SnGa₄In₄ in I4/mmm; r2SCAN; magnitude of the Ga quadrupole coupling constant: 15.3 MHz; max. NQR freq. (Ga): 7.65 MHz
VMo2Ir3 in Pmmm; r2SCAN; magnitude of the Mo quadrupole coupling constant: 0.501 MHz; max. NQR freq. (Mo): 0.138 MHz
Sn₂AuCuBa in I4̄m2; r2SCAN; magnitude of the Cu quadrupole coupling constant: 5.42 MHz; max. NQR freq. (Cu): 2.71 MHz; EFG tensor eigenvalue Vzz for Sn: 11.3 ×10²¹ V/m²; Sn-site field-gradient asymmetry parameter: 0.42
Ti2TaNb8 in C2/m; r2SCAN; magnitude of the Ta quadrupole coupling constant: 177 MHz; max. NQR freq. (Ta): 36.9 MHz